Calculated properties

[r²SCAN+rVV10] InMoO₆ in C2/c: density = 3.82 g/cm^3, signed distance to the hull of all other phases (positive above) = 192 meV per atom, cohesive energy per atom = 4.68 eV atom⁻¹
[r²SCAN+rVV10] AlTiS3 in I41/amd: density = 3.00 g/cm^3, signed distance to the hull of all other phases (positive above) = 63 meV per atom, cohesive energy per atom = 4.98 eV atom⁻¹, electronic DOS g(EF) = 0.26 per eV per atom
[r²SCAN+rVV10] S₂Se₂ThZr in P2/m: density = 5.38 g/cm^3, signed distance to the hull of all other phases (positive above) = 148 meV per atom, cohesive energy per atom = 5.77 eV atom⁻¹
[r²SCAN] BaIrO₆Ti in P312: density = 5.85 g/cm^3, signed distance to the hull of all other phases (positive above) = 35 meV per atom, cohesive energy per atom = 5.63 eV atom⁻¹
[r²SCAN+U+rVV10] Ga₂O₄SeTi in Pba2: density = 5.18 g/cm^3, signed distance to the hull of all other phases (positive above) = 141 meV per atom
[r²SCAN] N₃Nb₂ in P2₁/c, ISPIN = 1: density = 7.57 g/cm^3, cohesive energy per atom = 6.57 eV atom⁻¹, electronic DOS g(EF) = 0.137 per eV per atom
[GGA-PBEsol] FeZnZr₂ in Fm3̄m: density = 7.54 g/cm^3, signed distance to the hull of all other phases (positive above) = 92 meV per atom, electronic DOS g(EF) = 0.70 per eV per atom
[r²SCAN] BeCo₆Si₁₂ in Cm: density = 5.00 g/cm^3, signed distance to the hull of all other phases (positive above) = 105 meV per atom, cohesive energy per atom = 4.92 eV atom⁻¹, electronic DOS g(EF) = 0.27 per eV per atom
[r²SCAN+U] Cu3GaO3 in Amm2, no spin: density = 6.95 g/cm^3, electronic DOS g(EF) = 0.055 per eV per atom
[r²SCAN+U] CuFe5O8 in F-43m: density = 5.21 g/cm^3, signed distance to the hull of all other phases (positive above) = 56 meV per atom
[r²SCAN+U] Fe₁₂NaO₂₀Rb₃ in F23: density = 3.69 g/cm^3
[r²SCAN] N₃Sr₄Zn in P2/m, ISPIN = 1: density = 4.02 g/cm^3, cohesive energy per atom = 3.55 eV atom⁻¹, electronic DOS g(EF) = 0.121 per eV per atom
[r²SCAN+rVV10] tribarium diantimonide (Ba₃Sb₂) in Pnma: density = 5.02 g/cm^3, signed distance to the hull of all other phases (positive above) = -18 meV per atom, cohesive energy per atom = 3.75 eV atom⁻¹
[r²SCAN+rVV10] ScInSb2 in P1: density = 5.65 g/cm^3, signed distance to the hull of all other phases (positive above) = 51 meV per atom, cohesive energy per atom = 3.73 eV atom⁻¹, electronic DOS g(EF) = 0.14 per eV per atom
[r²SCAN] N₂TaZn in R3m: density = 9.17 g/cm^3, signed distance to the hull of all other phases (positive above) = 64 meV per atom, cohesive energy per atom = 5.58 eV atom⁻¹, electronic DOS g(EF) = 0.06 per eV per atom
[r²SCAN] Zr2TiO6 in P2/c: density = 5.49 g/cm^3, signed distance to the hull of all other phases (positive above) = 2 meV per atom, cohesive energy per atom = 7.28 eV atom⁻¹
[r²SCAN] Ba₂HfNbTe₆ in P3: density = 6.27 g/cm^3, signed distance to the hull of all other phases (positive above) = 62 meV per atom, cohesive energy per atom = 4.30 eV atom⁻¹
[r²SCAN+rVV10] Sb₂SnZn₂ in Cmcm: density = 5.84 g/cm^3, signed distance to the hull of all other phases (positive above) = 38 meV per atom, cohesive energy per atom = 2.51 eV atom⁻¹, electronic DOS g(EF) = 0.05 per eV per atom
[r²SCAN] La₃O₁₂V₄ in Pm: density = 5.99 g/cm^3, signed distance to the hull of all other phases (positive above) = 39 meV per atom, cohesive energy per atom = 6.56 eV atom⁻¹
[r²SCAN+U] O₇V₂Y₂ in Fd3̄m: density = 5.20 g/cm^3, signed distance to the hull of all other phases (positive above) = 40 meV per atom
[r²SCAN+U] Al₃Cu₄FeO₈ in P3̄m1: density = 5.24 g/cm^3, signed distance to the hull of all other phases (positive above) = 17 meV per atom
[r²SCAN+U] flinkite (AsH₄Mn₃O₈): density = 3.69 g/cm^3, signed distance to the hull of all other phases (positive above) = -8 meV per atom; vs observed: density = 3.87 g/cm³ (flinkite, single crystal)
[r²SCAN] Ge₃MoN₃ in P1̄: density = 6.03 g/cm^3, signed distance to the hull of all other phases (positive above) = 60 meV per atom, cohesive energy per atom = 4.72 eV atom⁻¹, electronic DOS g(EF) = 0.06 per eV per atom
[r²SCAN] Ag₂Br₄HgZn in I4̄2m: density = 5.45 g/cm^3, signed distance to the hull of all other phases (positive above) = 114 meV per atom, cohesive energy per atom = 2.14 eV atom⁻¹